{"compound": "A15 Mo3Al", "space_group": "Pm-3n", "system": "Cr substituting for Mo, 1 in 24", "method": "HSE06 hybrid DFT", "substitution energy [eV]": 1.62}
{"compound": "L12 VRh₃", "system": "point defect In_V, sublattice concentration 1/8", "method": "TM", "remark": "doubtful: it includes the strain energy of another functional's geometry", "substitution energy [eV]": 0.49}
{"compound": "orthorhombic TiSi₂C₃", "space_group": "No. 44", "system": "point defect Ga_Si, sublattice concentration 1/10", "method": "optB88-vdW", "remark": "doubtful: it includes the strain energy of another functional's geometry", "substitution energy [eV]": 2.42}
{"compound": "monoclinic TaSn₃S₈", "space_group": "No. 10", "system": "point defect Cl_S (site 1 of 4), sublattice concentration 1/16", "method": "PET-OMat-S (machine-learned potential)", "remark": "doubtful: it includes the strain energy of another functional's geometry", "substitution energy [eV]": -0.46}
{"compound": "rhombohedral YPd₄Al₃", "space_group": "No. 166", "system": "point defect Ge_Al (7-fold site), sublattice concentration 1/12", "method": "N12", "remark": "doubtful: it includes the strain energy of another functional's geometry", "substitution energy [eV]": 0.43}
{"compound": "monoclinic PbCd₃Se₂Te₂", "space_group": "No. 8", "system": "point defect P_Se (4-fold site), sublattice concentration 1/8", "method": "r2SCAN+rVV10", "substitution energy [eV]": 1.77}
{"compound": "trigonal Mg₃Nb₆O₁₁", "space_group": "No. 164", "system": "point defect Zr_Nb, sublattice concentration 1/12", "method": "HSE06 hybrid DFT", "remark": "doubtful: it includes the strain energy of another functional's geometry", "substitution energy [eV]": -0.35}
{"compound": "ZrSe3", "space_group": "P21/m", "system": "Ir substituting for Se (site 3 of 3), 1 in 24", "method": "HSE06+D3(BJ)", "substitution energy [eV]": 4.27}